Computed values

C [Fd-3m], interstitial Si, neutral, 2 unpaired electrons by r²SCAN + T-matrix (remark: not checked against measurements; leaves out scattering by the defect's spin or reorientation) → resonance frequency for phonon scattering 9.2 THz
aluminium nitride, Al-site Re, neutral by r²SCAN + T-matrix (remark: not checked against measurements) → resonance frequency for phonon scattering 3.1 THz
β-trisilicon tetranitride, Fe interstitial, charge +1, 3 unpaired electrons by HSE06 (partly with r²SCAN force constants) + T-matrix (remark: not checked against measurements; the defect's scattering is probably a little low; a weak resonance can come from the cell's size; leaves out scattering by the defect's spin or reorientation; this method makes the pure crystal's conductivity far too high) → resonance frequency for phonon scattering 4.3 THz
MgO [Fm-3m], interstitial Ni, neutral by r²SCAN + T-matrix (remark: not checked against measurements; rough, as an atom is too loosely held to be harmonic) → resonance frequency for phonon scattering 1.6 THz
wurtzite BeO [P63mc], P on O's site, charge -1 by PBEsol (partly with r²SCAN force constants) + T-matrix (remark: not checked against measurements; the defect's scattering is probably a little low; a weak resonance can come from the cell's size; the change in the bonds probably reaches beyond the atoms calculated) → resonance frequency for phonon scattering 6.9 THz
4H-carborundum, C-site Ni, 4H polytype, quasi-cubic (k) C site, charge +2, Ni relaxed off the site, like an interstitial beside a vacancy by PBEsol (partly with r²SCAN force constants) + T-matrix (remark: not checked against measurements; the defect's scattering is probably a little low; a weak resonance can come from the cell's size; from a small supercell, whose images affect the defect strongly) → resonance frequency for phonon scattering 3.2 THz
gallium mononitride, Ga-site Gd, neutral by r²SCAN + T-matrix (remark: not checked against measurements) → resonance frequency for phonon scattering 2.6 THz
gallium monophosphide, P-site O, charge +1 by PBEsol (partly with r²SCAN force constants) + T-matrix (remark: not checked against measurements; the defect's scattering is probably a little low; a weak resonance can come from the cell's size; rough, as an atom is too loosely held to be harmonic) → resonance frequency for phonon scattering 1.3 THz
zincblende boron monophosphide [F-43m], B-site Cr, neutral, 3 unpaired electrons by r²SCAN + T-matrix (remark: not checked against measurements; leaves out scattering by the defect's spin or reorientation; rough, as its electronic state depends on the k-points) → resonance frequency for phonon scattering 2.2 THz
zincblende boron nitride, Ni interstitial, neutral by PBEsol (partly with r²SCAN force constants) + T-matrix (remark: not checked against measurements; rough, as a distortion around the defect is nearly unstable) → resonance frequency for phonon scattering 3.0 THz
gallium monoarsenide, Zn interstitial, charge +2 by r²SCAN + T-matrix (remark: not checked against measurements; the defect's scattering is probably a little low; a weak resonance can come from the cell's size) → resonance frequency for phonon scattering 3.6 THz
aluminium arsenide, arsenic vacancies, charge +1 by PBEsol (partly with r²SCAN force constants) + T-matrix (remark: not checked against measurements; the defect's scattering is probably a little low; a weak resonance can come from the cell's size; a lower structure may have been missed; this charge state may not be the stable one; rough, as an atom is too loosely held to be harmonic) → resonance frequency for phonon scattering 1.0 THz
zinc-blende GaSb [F-43m], B on Ga's site, neutral by PBEsol (partly with r²SCAN force constants) + T-matrix (remark: not checked against measurements; the host's gap nearly or wholly closes in this functional) → resonance frequency for phonon scattering 2.6 THz
elemental silicon, substitutional Co, charge +1 by r²SCAN + T-matrix (remark: not checked against measurements) → resonance frequency for phonon scattering 3.2 THz
germanium, substitutional Y, charge -1, Y relaxed off the site by PBEsol (partly with r²SCAN force constants) + T-matrix (remark: not checked against measurements; from a small supercell, whose images affect the defect strongly; the host's gap nearly or wholly closes in this functional; rough, as an atom is too loosely held to be harmonic; rough, as it relaxed to another structure than r2SCAN's; that move may be an artifact of one k-point; rough, as its distortion may be an artifact of one k-point) → resonance frequency for phonon scattering 0.85 THz
indium monophosphide, In-site Sb, charge +2 by PBEsol (partly with r²SCAN force constants) + T-matrix (remark: not checked against measurements; the defect's scattering is probably a little low; a weak resonance can come from the cell's size) → resonance frequency for phonon scattering 2.7 THz
zinc-blende GeSi [F-43m], Mn on Si's site, ordered model, neutral, 3 unpaired electrons by PBEsol (partly with r²SCAN force constants) + T-matrix (remark: not checked against measurements; leaves out scattering by the defect's spin or reorientation; rough, as its electronic state depends on the k-points; the real, disordered material conducts heat much less well) → resonance frequency for phonon scattering 1.4 THz
zincblende aluminum monophosphide, Al-site Si, charge +1 by r²SCAN + T-matrix (remark: not checked against measurements; the defect's scattering is probably a little low; a weak resonance can come from the cell's size) → resonance frequency for phonon scattering 6.4 THz